Relaxed structures from a DFT study of the reaction Mg-O-H* + Sn(NMe2)4 → Mg-O-Sn(NMe2)3* + HNMe2 (next cycle's ligand exchange; following O-H* + MgCp2 → O-Mg(C5H5)* + CpH and then O-Mg(C5H5)* + H2O → O-Mg(OH)* + CpH; the grafted Mg is bonded to two O and one OH of the surface) on α-cristobalite SiO2(101) with 4.9 single silanols per nm²

They can include metastable forms, forms that only their symmetry keeps from distorting, and reference structures, such as a clean host or a free molecule. Many lattices were held, and may come from another functional. Learned potentials proposed many of the starting structures, and made any amorphous part.

A slab (6 C, 33 H, 1 Mg, 3 N, 65 O, 32 Si and 1 Sn atoms), relaxed in r2SCAN+rVV10 with the first 40 atoms held:
141
Lattice="12.8567 0 0 -2.0524 12.6918 0 0 0 27.5" pbc="T T F"
H 7.08 2.814 6
H 3.353 5.987 6
H -0.375 9.16 6
H 8.755 12.333 6
H 1.73 0.184 6.474
H 10.859 3.357 6.474
H 7.132 6.53 6.474
H 3.405 9.703 6.474
O 5.86 1.102 7.332
O 2.133 4.275 7.332
O 11.262 7.448 7.332
O 7.535 10.621 7.332
Si 6.589 2.542 7.355
Si 2.862 5.715 7.355
Si -0.866 8.888 7.355
Si 8.264 12.061 7.355
Si 2.254 0.294 7.843
O 9.266 0.518 7.774
Si 11.383 3.467 7.843
O 5.539 3.691 7.774
Si 7.656 6.64 7.843
O 1.812 6.864 7.774
Si 3.929 9.813 7.843
O 10.942 10.037 7.774
O 0 2.816 7.898
O 9.129 5.989 7.898
O 5.402 9.162 7.898
O 1.675 12.335 7.898
Si 5.232 0.017 8.345
O 2.383 1.84 8.29
Si 1.505 3.19 8.345
O 11.512 5.013 8.29
Si 10.634 6.363 8.345
O 7.785 8.186 8.29
Si 6.907 9.536 8.345
O 4.058 11.358 8.29
O 7.806 2.577 8.414
O 4.078 5.75 8.414
O 0.351 8.923 8.414
O 9.48 12.096 8.414
Si 9.11 1.721 8.852
O 10.408 2.679 8.867
Si 5.379 4.895 8.856
O 6.682 5.85 8.864
Si 1.65 8.063 8.852
O 2.954 9.019 8.864
Si 10.779 11.236 8.855
O -0.777 12.194 8.865
O 5.213 0.637 9.846
O 1.513 3.843 9.815
O 10.652 7.009 9.822
O 6.957 10.184 9.818
O 1.458 7.447 10.332
O 10.558 10.653 10.344
O 8.944 1.15 10.361
O 5.201 4.348 10.367
O 0.051 2.191 11.247
O 9.165 5.37 11.239
O 5.424 8.545 11.192
Si 6.249 9.935 11.233
Si 4.503 0.436 11.29
Si 0.831 3.614 11.252
Si 9.964 6.781 11.256
O 1.627 11.744 11.291
O 5.241 11.166 11.529
O -0.201 4.823 11.561
O 8.945 7.995 11.573
O 3.583 1.706 11.662
Si 9.404 1.39 11.897
Si 5.643 4.588 11.909
Si 1.904 7.723 11.866
Si 11.047 10.861 11.879
O -0.367 10.208 12.116
O 10.864 0.796 12.218
O 7.109 3.973 12.194
O 3.379 7.116 12.155
O 2.025 9.291 12.165
O -1.688 12.434 12.227
O 9.478 2.955 12.27
O 5.778 6.164 12.27
O 5.694 0.389 12.422
Si 12.437 1.138 12.397
O 1.982 3.671 12.376
Si 8.661 4.342 12.392
O 11.108 6.797 12.399
Si 4.917 7.524 12.355
O 7.368 9.951 12.401
Si 1.168 10.654 12.443
Si -0.414 5.936 12.722
Si 8.711 9.101 12.735
Si 5.02 12.286 12.658
O 8.32 0.593 12.82
Si 3.306 2.837 12.811
O 0.851 6.937 12.82
O 9.959 10.117 12.834
O 4.574 3.851 12.859
O 5.165 8.282 13.794
O -0.12 1.798 13.856
O 8.932 5.026 13.851
O 1.439 11.203 13.889
H 0.813 1.794 14.136
H 9.858 5.008 14.139
O -0.758 5.194 14.137
H 6.075 8.21 14.122
O 8.361 8.351 14.143
H 4.963 10.547 14.11
O 4.719 11.489 14.097
O 2.938 2.217 14.244
H -0.337 4.34 14.297
H 8.711 7.459 14.263
H 3.709 1.816 14.798
Mg 2.833 11.999 14.824
O 4.867 1.139 15.428
H 8.094 0.253 15.919
H 8.373 2.001 15.885
C 8.351 1.116 16.54
H 9.368 0.958 16.924
H 4.172 9.573 16.867
H 5.266 10.972 16.907
N 3.21 11.452 16.896
H 1.73 9.95 17.092
Sn 5.482 0.867 17.247
H 1.115 11.604 17.18
H 2.818 2.189 17.294
C 4.32 10.578 17.284
C 1.948 10.956 17.471
N 7.423 1.254 17.657
H 7.794 3.349 17.886
C 2.905 1.904 18.347
H 4.41 10.475 18.375
H 2.234 1.048 18.528
C 7.734 2.418 18.473
H 1.978 10.904 18.57
N 4.288 1.621 18.688
H 8.706 2.275 18.964
H 2.536 2.744 18.952
H 6.98 2.562 19.251
C 4.454 1.181 20.06
H 3.847 0.293 20.304
H 5.5 0.941 20.27
H 4.152 1.98 20.752

A slab (6 C, 33 H, 1 Mg, 3 N, 65 O, 32 Si and 1 Sn atoms), relaxed in r2SCAN+rVV10 with the first 40 atoms held:
141
Lattice="12.8567 0 0 -2.0524 12.6918 0 0 0 27.5" pbc="T T F"
H 7.08 2.814 6
H 3.353 5.987 6
H -0.375 9.16 6
H 8.755 12.333 6
H 1.73 0.184 6.474
H 10.859 3.357 6.474
H 7.132 6.53 6.474
H 3.405 9.703 6.474
O 5.86 1.102 7.332
O 2.133 4.275 7.332
O 11.262 7.448 7.332
O 7.535 10.621 7.332
Si 6.589 2.542 7.355
Si 2.862 5.715 7.355
Si -0.866 8.888 7.355
Si 8.264 12.061 7.355
Si 2.254 0.294 7.843
O 9.266 0.518 7.774
Si 11.383 3.467 7.843
O 5.539 3.691 7.774
Si 7.656 6.64 7.843
O 1.812 6.864 7.774
Si 3.929 9.813 7.843
O 10.942 10.037 7.774
O 0 2.816 7.898
O 9.129 5.989 7.898
O 5.402 9.162 7.898
O 1.675 12.335 7.898
Si 5.232 0.017 8.345
O 2.383 1.84 8.29
Si 1.505 3.19 8.345
O 11.512 5.013 8.29
Si 10.634 6.363 8.345
O 7.785 8.186 8.29
Si 6.907 9.536 8.345
O 4.058 11.358 8.29
O 7.806 2.577 8.414
O 4.078 5.75 8.414
O 0.351 8.923 8.414
O 9.48 12.096 8.414
Si 9.103 1.72 8.847
Si 5.383 4.896 8.85
O 10.408 2.672 8.869
O 6.682 5.853 8.865
Si 1.65 8.067 8.858
O 2.957 9.016 8.864
Si 10.779 11.235 8.857
O -0.778 12.197 8.865
O 5.265 0.659 9.824
O 10.651 7.003 9.823
O 6.926 10.19 9.821
O 1.517 3.774 9.859
O 8.865 1.143 10.338
O 10.575 10.649 10.348
O 5.225 4.334 10.356
O 1.452 7.496 10.356
O 1.668 11.67 11.149
Si 4.504 0.38 11.214
O 9.188 5.324 11.225
O 5.461 8.512 11.205
O -0.004 2.162 11.297
Si 0.852 3.54 11.314
Si 9.972 6.746 11.256
Si 6.255 9.92 11.256
O 3.556 1.637 11.567
O -0.119 4.79 11.646
O 8.941 7.941 11.594
O 5.22 11.114 11.614
Si 9.347 1.342 11.867
Si 5.664 4.571 11.895
Si 1.916 7.748 11.892
Si 11.065 10.836 11.886
O 10.795 0.68 12.086
O 3.386 7.11 12.133
O -0.33 10.227 12.123
O 7.124 3.946 12.218
O 9.485 2.901 12.261
O 5.779 6.134 12.282
O 2.046 9.303 12.261
O -1.714 12.407 12.266
O 5.648 0.364 12.393
Si 12.334 1.069 12.383
Si 8.691 4.301 12.386
O 11.13 6.762 12.383
Si 4.925 7.504 12.366
O 7.406 9.938 12.389
Si 1.207 10.7 12.418
O 1.986 3.49 12.476
Si 8.725 9.067 12.742
Si 4.977 12.251 12.723
O 8.257 0.595 12.816
Si 3.378 2.707 12.782
O 4.584 3.803 12.813
Si -0.385 5.94 12.758
O 0.871 6.95 12.844
O 9.999 10.053 12.831
O 8.974 4.987 13.838
O 5.136 8.239 13.81
O 1.496 11.448 13.768
O 12.466 1.697 13.88
H 9.899 4.97 14.135
H 6.046 8.237 14.145
O 3.387 1.944 14.195
O -0.771 5.267 14.192
O 8.361 8.342 14.157
H 4.601 10.621 14.22
O 4.605 11.589 14.184
H 6.45 2.198 14.311
H 8.719 7.458 14.304
H 0.373 1.417 14.393
Mg 4.695 0.102 14.466
H -0.217 4.549 14.521
O 5.963 1.617 14.903
H 1.423 3.184 15.057
H 7.652 4.202 15.924
H 5.871 5.913 15.871
Sn 4.384 2.58 15.959
C 1.382 3.348 16.136
H 2.148 0.439 16.173
H 0.785 4.256 16.327
N 4.221 0.525 16.523
H 0.823 2.509 16.595
H 4.277 5.528 16.552
H 7.323 2.657 16.729
N 2.707 3.522 16.67
N 5.674 3.964 16.677
C 5.35 5.376 16.681
C 7.103 3.725 16.751
C 2.87 0.143 16.938
H 0.755 11.745 17.047
H 6.214 0.357 17.185
C 5.209 0.083 17.514
H 5.654 5.842 17.631
H 3.117 11.683 17.623
H 7.5 4.137 17.691
H 2.575 0.6 17.894
C 2.688 3.875 18.076
H 2.173 4.836 18.229
H 5.032 0.518 18.509
H 3.706 3.981 18.461
H 2.164 3.125 18.694
